{"formula": "SnPbO2", "sg": "P4/nmm, tetragonal", "xc": "rev-vdW-DF2", "conduction-band effective mass [m0]": 0.31}
{"formula": "MgO", "sg": "Fm-3m", "case": "-1.5% uniaxial strain along [111]", "xc": "rSCAN", "conduction-band effective mass [m0]": 0.35}
{"formula": "CaTiO3", "sg": "Imma, orthorhombic", "case": "with the lattice vectors of SrTiO3", "xc": "r²SCAN", "remark": "doubtful", "conduction-band effective mass [m0]": 0.81}
{"formula": "Y2Cl3", "sg": "C2/m, monoclinic", "case": "(001)-plane biaxial strain: +2.4%", "xc": "AM05", "conduction-band effective mass [m0]": 2.27}